Simulation summary

| Crystal | Symmetry | Case | Theory | Remark | Result | measured |
|---|---|---|---|---|---|---|
| MgSi2O5 | Cmcm, No. 63 | (001)-oriented surface, 19.2 Å film | r2SCAN+D3(BJ)-ATM | - | surface energy 1.08 J m⁻² | - |
| Pt4LiCu11 | Amm2, No. 38 | close pair | r2SCAN+D3(BJ)-ATM | - | electronic DOS in a window of about ±0.4 eV centered on the Fermi energy 0.414 states/eV per atom; E_int of the pair (< 0 for attraction) 0.054 eV | - |
| RuC2 | Pmmn, No. 59 | - | HSE06 hybrid DFT | - | volume per atom 8.7 Å³/atom | - |
| CsAsH | C2/m | - | DFT (PBEsol) | - | computed largest eigenvalue gap in the neighborhood of the Fermi level 0.484 eV; computed gap between the highest occupied and lowest unoccupied levels 0.484 eV | - |
| Zn12Si5GeO24 | P1, No. 1 | - | HSE06 hybrid DFT | doubtful: it includes the strain energy of another functional's geometry | formation energy per atom -2.09 eV atom⁻¹ | - |
| Ta4GaTe4Se4 | F-43m | Pb substituting for Ga, 1 in 4 | BEEF-vdW | doubtful: it includes the strain energy of another functional's geometry | substitution energy 1.84 eV | - |
| SnSeTe | Pnma, No. 62 | (010)-oriented surface, 8.1 Å film | HSEsol | - | electron affinity χ 4.43 eV | - |
| B4PAs2Sb | R3m, No. 160 | carbon at the boron position (next to 4 As), 1 in 16 | optB88-vdW | doubtful: it includes the strain energy of another functional's geometry | substitution energy 2.80 eV | - |
| Fe3Ni4Pd | Cmmm, No. 65 | - | LAK | doubtful: it includes the strain energy of another functional's geometry | mixing enthalpy with respect to Cmmm Fe3Pd5 and Cmmm Fe3Ni5 22.27 meV atom⁻¹ | - |
| CdGa4O7 | C2/c, No. 15 | mercury at the gallium position (site 2 of 2), 1 in 8 | r2SCAN+rVV10 | - | M_tot per cell 1 μ_B; largest atomic spin magnetic moment 0.465 μ_B | - |
| AgInTe2 | Pna21 | Pb substituting for In, 1 in 8 | DD-RSH-CAM | doubtful | computed largest eigenvalue gap in the neighborhood of the Fermi level 0.566 eV; computed gap between the highest occupied and lowest unoccupied levels 0.566 eV | undoped AgInTe2 (chalcopyrite, I-42d): band gap 0.95 eV (thermal gap at 0 K) |
| Ti2AgAl3 | Cmmm, No. 65 | (010)-oriented surface, 18.6 Å film | DFT (PBEsol) | - | surface energy 2.03 J m⁻² | - |
| La4AgGa | P4/mcc, No. 124 | hafnium at the lanthanum position, 1 in 16 | vdW-DF3-opt2 | doubtful: it includes the strain energy of another functional's geometry | substitution energy 0.92 eV | - |
| La2PtN2 | I4/mmm, No. 139 | - | r2SCAN meta-GGA | - | formation energy per atom -1.44 eV atom⁻¹ | - |
| Sc3Ir2Sn | P4/mmm | neutral O interstitial, 24-atom cell, from the pure elements | MACE-MPA-0 (machine-learned potential) | - | defect formation enthalpy ΔH_f -3.12 eV | - |
| Sr2Pd3Ge | R-3m | neutral Pd vacancy, 24-atom cell, from the pure elements | HSE06 hybrid DFT | doubtful: it includes the strain energy of another functional's geometry | defect formation enthalpy ΔH_f 1.74 eV | - |
| RbKNaSb | F-43m, No. 216 | (110)-oriented surface, 8.6 Å film | r2SCAN meta-GGA | - | VBM depth below vacuum 2.22 eV | - |
| CaBi2O4 | C2/m, No. 12 | (110)-oriented surface, 13.3 Å film | HSE06 hybrid DFT | - | surface energy 0.55 J m⁻² | - |
| Ti2NbZn | P4/mmm | Ta substituting for Nb, 1 in 8 | r2SCAN+SOC | - | electronic DOS in a window of about ±0.4 eV centered on the Fermi energy 0.950 states/eV per atom | - |
| MoRu4Al3 | P4/mmm, No. 123 | neutral aluminum monovacancy (site 1 of 3), 32-atom cell | DFT (PBEsol) | - | electronic DOS in a window of about ±0.4 eV centered on the Fermi energy 0.583 states/eV per atom | - |
| CaGe2O5 | P-1 | Pt substituting for Ca, 1 in 4 | evGW0@r2SCAN | - | computed largest eigenvalue gap in the neighborhood of the Fermi level 3.283 eV; computed gap between the highest occupied and lowest unoccupied levels 3.283 eV | - |
| Sr2Sn3O8 | C2/m, No. 12 | phosphorus at the oxygen position (site 2 of 3), 1 in 16 | HSE06 hybrid DFT | - | computed largest eigenvalue gap in the neighborhood of the Fermi level 1.625 eV; computed gap between the highest occupied and lowest unoccupied levels 1.625 eV; M_tot per cell 1 μ_B; largest atomic spin magnetic moment 0.369 μ_B | - |
| Mo3Ni2N | P4132 | neutral Mo vacancy, 24-atom cell | BEEF-vdW | - | electronic DOS in a window of about ±0.4 eV centered on the Fermi energy 0.804 states/eV per atom | - |
| Hf4ZrRh | P4/mmm, No. 123 | yttrium at the hafnium position (12-fold site), 6.25% Y | r2SCAN meta-GGA | - | unit-cell parameter a 3.236 Å; c-axis length 11.98 Å; ⟨d⟩ from the doped site to its 12 NNs 3.233 Å; relative variation of the volume per atom 1.501 % | - |